First-principles data

Carbon diffusing interstitially in zinc-blende boron nitride (path: the lowest for long-range travel, charge +2) was studied in DFT-r2SCAN (remark: not checked against measurements), where its migration energy ΔEm equals 1.48 eV, its volume of migration, defined as +∂Em/∂p equals 0.5 Å3, its minimum ∂Em/∂ε_biax over orientations, (001) plane, tensile strain positive equals -80 meV/%, its strain derivative of the migration barrier for biaxial strain in the (001) plane (tensile positive), maximum over orientations equals 107 meV/%, its min. dE_m/dε over orientations (uniaxial stress ∥ [110], tensile ε > 0) equals -138 meV/% and its (∂Em/∂ε)_max over orientations, uniaxial stress along [110], tension positive equals 62 meV/%. An O atom (neighbours Zn at 1.90 Å (which has 4 O), Zn at 1.93 Å (4 O), In at 2.08 Å (5 O); 2.77 Å from the defect) at an O vacancy holding two H (charge 0; as two H on metals; the missing O was bonded to 1 In and 3 Zn; nearest metals Zn at 1.9 Å, Zn at 2.1 Å, Zn at 2.2 Å, In at 2.3 Å and Zn at 3.0 Å) in In-Zn-O in the amorphous phase (In:Zn at. ratio 1:3) was studied in LAK ΔSCF on r2SCAN geometries (remark: not checked against measurements; a learned potential made the glass), where its O 1s core-level binding energy shift relative to the O average in the defect-free film equals -0.32 eV. Within r2SCAN+rVV10, the (101) face of low cristobalite (SiO2), initially with 4.9 surface F atoms/nm², following HF uptake of 1.2 molecules/nm² (1.63 nm² slab cell) (remark: a rebuilt layer, which a real surface needn't reach) is found to have a shift of the vacuum level from the unmodified surface, relative to the potential deep in the slab of -0.22 eV. The initial uptake of tricarbonyl(trimethylenemethane)ruthenium after the inhibitor HCOOH (100 Pa; a full layer wherever it stays) on bare TiN(100) versus amorphous Si3N4 with 4.3 NH2 and 4.3 NH per nm² (precursor at 10 Pa) was studied in transition-state theory on optB88-vdW//r2SCAN+rVV10 (no better than guessing on published processes) (remark: r2SCAN+rVV10 missed its lab check on sticking probabilities; first steps on ideal surfaces, not a film's selectivity; one patch of a glass that a learned potential made; the limits are for a further step that takes 1 s or no time; the slab has a lower form; this approach missed its lab check on selectivity; uptake on Si3N4 is rough; uptake on TiN(100) is rough), where its lower limit of lg(r_TiN(100)/r_Si3N4) at 150 °C equals -12.5, its lower limit of lg(r_TiN(100)/r_Si3N4) at 250 °C equals -10.1, its lower limit of lg(r_TiN(100)/r_Si3N4) at 350 °C equals -8.5, its upper limit of log10 of the uptake rate on TiN(100) over that on Si3N4 at 150 °C equals -4.1, its upper limit of log10 of the uptake rate on TiN(100) over that on Si3N4 at 250 °C equals -1.9 and its upper limit of log10 of the uptake rate on TiN(100) over that on Si3N4 at 350 °C equals -1.5. the gas-phase reaction Sn(allyl)Cl3 → SnCl3 + allyl was studied in PBE0-D3(BJ), where its smallest Sn-C interatomic distance to the leaving ligand in the reactant equals 2.147 Å, its longest Sn-C(leaving ligand) distance in the reactant geometry equals 3.881 Å, its overall Wiberg-Mayer bond order between the leaving ligand and the rest of the complex equals 0.86, its k_rel (relaxed force constant) of the bond undergoing dissociation equals 191 N/m, its Q_Bader(L), L = leaving ligand, reactant geometry equals -0.21 e and its vertical bond dissociation energy, electronic energy only equals 268 kJ/mol. Within LAK on r2SCAN geometries, an O vacancy holding one H (charge 0; as H on metal; the missing O was bonded to 2 Ga and 1 Zn; nearest metals Zn at 1.6 Å, Ga at 1.8 Å, Zn at 3.0 Å, Ga at 3.0 Å and Zn at 3.4 Å) in amorphous Ga-Zn oxide (Ga:Zn = 1:2) (remark: not checked against measurements; a learned potential made the glass; this form is never the stable one in HSE06) is found to have a square root of the second central moment of the full EPR spectrum due to In, Ga and H hyperfine interactions of 43.9 mT, an overall ESR hyperfine broadening from In, Ga and H nuclei (standard deviation σ, single dominant nucleus excluded) of 1.1 mT and an unpaired-spin participation ratio relative to the cell size (about 160 atoms) of 0.051. An O atom (bonded to 3 Ga; 3.69 Å from the defect) at interstitial H (charge -1; as a hydroxyl; nearest metals Ga at 2.6 Å, Ga at 2.6 Å, In at 2.8 Å, Ga at 3.1 Å and Ga at 3.1 Å) in In-Ga-O in the amorphous phase (In:Ga at. ratio 1:5) was studied in HSE06 on r2SCAN geometries (remark: such values missed their lab check; a learned potential made the glass; metals trap two of the electrons, and in HSE06 such forms are almost never as stable as charge +1), where its electric quadrupole coupling constant C_Q of the O-17 nucleus equals 3.41 MHz. Within PBEsol ΔSCF on r2SCAN+rVV10 geometries, a surface W atom (bonded to 10 W, and to Al of the adsorbate; level with the adsorbate-free surface's top heavy atom; one of 2 alike) beside reacted AlMe2Cl (split into C2H6Al (on W) and Cl (on W)) on clean W(110) (areal coverage of 0.88 per square nanometer) (remark: its lab check passed, but had no case like this; other products may be lower) is found to have a W 4f7/2 core-electron binding energy (CEBE) from EF on a scale anchored to one measured line of 31.05 eV and a ΔBE(W 4f7/2) vs. the substrate peak of -0.34 eV. the gas-phase ion-pair formation e⁻ + nPrCOOH → nPr⁺ (rearranged) + HOCO⁻ + e⁻ (parent molecule: butyric acid) was studied in r2SCAN-D4//ωB97X-D3(BJ) (remark: not checked against measurements), where its thermochemical threshold at 0 K equals 9.68 eV. Within scalar-relativistic PBE0, the Al–Mo pair (neutral atoms, isolated) (lowest-lying state found, measured from the free-atom dissociation limit) (remark: not checked against measurements) is found to have a V(r = 1.1 Å) of 66.47 eV, a V(r = 1.2 Å) of 43.16 eV, a V(r = 1.3 Å) of 27.88 eV, a V(r = 1.4 Å) of 18.01 eV, a V(r = 1.5 Å) of 11.56 eV and a V(r = 1.6 Å) of 7.325 eV. Within DFT-r2SCAN, a niobium atom occupying a silicon lattice site in beta-silicon nitride (charge state +1) (remark: such values missed their lab check) is found to have an initial-state N 1s core-level binding-energy shift relative to the perfect crystal, averaged over 2 atoms 1.9 Å from the defect center (3rd highest value among 3 site types at that distance) of 0.75 eV, an initial-state ΔEB(N 1s) w.r.t. perfect crystal (one atom at r = 1.9 Å from defect center, 2nd highest value of 3 site types at this r) of 0.83 eV, an initial-state N 1s core-level binding-energy shift relative to the perfect crystal (single atom 1.9 Å from the defect center, highest value among 3 inequivalent sites at that distance) of 1.10 eV, a N 1s XPS binding energy shift from the pristine host (initial-state approximation, one atom 2.9 Å away from the defect center) of 1.01 eV, a N 1s XPS binding energy shift from the pristine host (initial-state approximation, one atom 3.2 Å away from the defect center) of 0.79 eV and a N 1s XPS binding energy shift from the pristine host (initial-state approximation, one atom 3.4 Å away from the defect center) of 0.61 eV. Within DFT-PBEsol, a single nickel adatom on a bare GaN(10-10) surface (unreacted adsorbed state) (remark: the same calculation in r2SCAN+rVV10 missed its lab check) is found to have an adatom adsorption energy vs. free atom, sign chosen so that positive means bound of 3.27 eV.